Computed values

Q: What does HSE06 give for neutral gallium on the titanium site (GaTi) in tetragonal TiIr$_{2}$Ga (P4/mmm, no. 123) (32-atom host supercell)?
A: The mean density of states in a window of roughly ±0.4 eV centred on E$_{F}$ is 0.253 states/eV per atom.

Task: estimate the PBEsol result for a neutral interstitial oxygen atom ($\mathrm{O_{i}}$) in trigonal Ta$_{5}$NbAs$_{3}$P$_{3}$ (P3m1, no. 156) (36-atom host supercell).
Answer: mean density of states in a window of roughly ±0.4 eV centred on E$_{F}$ 0.177 states/eV per atom

Q: What does HSE12s give for a neutral interstitial carbon atom ($\mathrm{C_{i}}$) in cubic Co$_{2}$Al$_{3}$Si (Fd-3m, no. 227) (24-atom host supercell)?
A: The mean density of states in a window of roughly ±0.4 eV centred on E$_{F}$ is 0.330 states/eV per atom.

Task: estimate the WC result for triclinic Sc$_{4}$Hf$_{3}$Zr$_{3}$Co$_{4}$ (P-1, no. 2).
Answer: mean density of states in a window of roughly ±0.4 eV centred on E$_{F}$ 1.145 states/eV per atom

Q: What does LDA give for a neutral nickel monovacancy (VNi) (10-fold site) in orthorhombic Ni$_{8}$Sn$_{2}$Sb (Immm, no. 71) (33-atom host supercell)?
A: The mean density of states in a window of roughly ±0.4 eV centred on E$_{F}$ is 0.790 states/eV per atom.

Q: What does LDA give for a neutral Pt-on-Sc antisite in ScPt5P (P4/mmm) (28-atom cell)?
A: The mean density of states in a window of roughly ±0.4 eV centred on E$_{F}$ is 0.456 states/eV per atom.

Task: estimate the PBEsol result for a neutral B interstitial in SrRhSn (P4/nmm) (24-atom cell).
Answer: mean density of states in a window of roughly ±0.4 eV centred on E$_{F}$ 0.748 states/eV per atom

Task: estimate the SG4 result for monoclinic RhRu$_{6}$ (C2/m, no. 12).
Answer: mean density of states in a window of roughly ±0.4 eV centred on E$_{F}$ 1.044 states/eV per atom

Task: estimate the PBEsol+SOC result for a titanium-for-hafnium substitution (TiHf) in cubic HfPd$_{3}$ (Pm-3m, no. 221) (1 out of 8) (remark: doubtful: the average over energy may be far from the value at the Fermi level itself, and can even change the other way).
Answer: mean density of states in a window of roughly ±0.4 eV centred on E$_{F}$ 0.381 states/eV per atom

Task: estimate the HSE06 result for a cadmium-for-aluminum substitution (CdAl) in tetragonal Mo$_{5}$RuAl$_{2}$ (P-4m2, no. 115) (1 out of 8).
Answer: mean density of states in a window of roughly ±0.4 eV centred on E$_{F}$ 0.427 states/eV per atom

Task: estimate the HSEsol result for Fe_{Al} (next to 6 Al, 1 Co, 1 Cu and 3 Rh) in RhCoCu2Al6 (No. 156) (1 out of 18).
Answer: mean density of states in a window of roughly ±0.4 eV centred on E$_{F}$ 0.258 states/eV per atom, spin polarisation near the Fermi level -25.86 %, total magnetic moment per cell 6.68 μ_B and max. atomic spin moment m$_{s}$ 3.580 μ_B

Task: estimate the LDA result for a neutral zirconium monovacancy (VZr) (next to 11 Zr) in hexagonal YZr$_{11}$ (P6/mmm, no. 191) (36-atom host supercell).
Answer: mean density of states in a window of roughly ±0.4 eV centred on E$_{F}$ 1.331 states/eV per atom

Q: What does r2SCAN+D3(BJ) give for neutral tantalum on the niobium site (TaNb) (site 2 of 2) in monoclinic TaNb$_{2}$MoS$_{8}$ (Cm, no. 8) (24-atom host supercell)?
A: The mean density of states in a window of roughly ±0.4 eV centred on E$_{F}$ is 0.525 states/eV per atom.

Q: What does HSE06 give for an aluminum-for-silicon substitution (AlSi) in tetragonal LaMn$_{2}$BSi$_{2}$ (P4/mmm, no. 123) (1 out of 8)?
A: The mean density of states in a window of roughly ±0.4 eV centred on E$_{F}$ is 0.179 states/eV per atom, the spin polarisation near the Fermi level is 28.78 %, the total magnetic moment per cell is 8.283 μ_B and the max. atomic spin moment m$_{s}$ is 1.405 μ_B.

Q: What does SCAN give for O substituting for N in Ba2IrGaN (P4/mmm) (25% O) (remark: doubtful: the cells may differ in a second way, such as a distortion that only some of them made, so their differences needn't come from the stated change)?
A: The mean density of states in a window of roughly ±0.4 eV centred on E$_{F}$ is 0.550 states/eV per atom.

Task: estimate the HISS result for an antimony-for-silicon substitution (SbSi) in hexagonal Co$_{3}$Si (P6$_{3}$/mmc, no. 194) (1 out of 6).
Answer: mean density of states in a window of roughly ±0.4 eV centred on E$_{F}$ 0.445 states/eV per atom

Q: What does BEEF-vdW give for Ni substituting for Cu in Co2AgCu (I4/mmm) (1 in 9)?
A: The mean density of states in a window of roughly ±0.4 eV centred on E$_{F}$ is 1.094 states/eV per atom, the spin polarisation near the Fermi level is -73.99 %, the total magnetic moment per cell is 30.8 μ_B and the max. atomic spin moment m$_{s}$ is 1.726 μ_B.

Task: estimate the PBEsol result for tetragonal CoPd$_{5}$As (P4/mmm, no. 123).
Answer: mean density of states in a window of roughly ±0.4 eV centred on E$_{F}$ 0.791 states/eV per atom and max. atomic spin moment m$_{s}$ 2.235 μ_B

Task: estimate the HISS result for Ta3B4 (Immm).
Answer: mean density of states in a window of roughly ±0.4 eV centred on E$_{F}$ 0.223 states/eV per atom

Q: What does HSE06 give for a zinc-for-vanadium substitution ($\mathrm{Zn_{V}}$) in A15 V$_{3}$Pd (Pm-3n, no. 223) (1 out of 24)?
A: The mean density of states in a window of roughly ±0.4 eV centred on E$_{F}$ is 0.783 states/eV per atom.

Q: What does PBEsol give for a selenium-for-phosphorus substitution (SeP) (4-fold site) in trigonal Sr$_{3}$Ag$_{2}$Zn$_{2}$P$_{4}$ (P-3m1, no. 164) (1 out of 16)?
A: The mean density of states in a window of roughly ±0.4 eV centred on E$_{F}$ is 0.167 states/eV per atom.

Q: What does rev-vdW-DF2 give for HfTe2 (P-3m1) (under -2.4% of biaxial strain in the (0001) plane)?
A: The mean density of states in a window of roughly ±0.4 eV centred on E$_{F}$ is 0.317 states/eV per atom.

Q: What does HISS give for orthorhombic TiCoSn (Pnma, no. 62)?
A: The mean density of states in a window of roughly ±0.4 eV centred on E$_{F}$ is 0.334 states/eV per atom.

Task: estimate the HISS result for a zirconium-for-hafnium substitution (ZrHf) in trigonal Hf$_{6}$NO (P-31c, no. 163) (8.33% Zr-doped).
Answer: mean density of states in a window of roughly ±0.4 eV centred on E$_{F}$ 0.344 states/eV per atom